Computed values

Calculations on Br$_{4}$Cs$_{2}$O$_{2}$Pu [C2/m, no. 12] with SevenNet-0 (machine-learned potential) yield a Voigt–Reuss–Hill shear modulus of 1.91 GPa, a VRH-averaged elastic modulus E of 5.23 GPa, a Poisson's ratio (Voigt–Reuss–Hill average) of 0.372, a longitudinal sound speed in the polycrystalline material of 1.444 km/s, a transverse elastic wave velocity in the polycrystal of 0.652 km/s and a Debye temperature Θ$_{D}$ from the average sound velocity of 66.65 K. Calculations on Cd$_{2}$Cu$_{3}$Ni$_{3}$ [Pmmm, no. 47] with MACE-MPA-0 (machine-learned potential) yield a Voigt–Reuss–Hill shear modulus of 52.00 GPa, a VRH-averaged elastic modulus E of 137.1 GPa, a Poisson's ratio (Voigt–Reuss–Hill average) of 0.318, a longitudinal sound speed in the polycrystalline material of 4.635 km/s, a transverse elastic wave velocity in the polycrystal of 2.394 km/s and a Debye temperature Θ$_{D}$ from the average sound velocity of 334.8 K.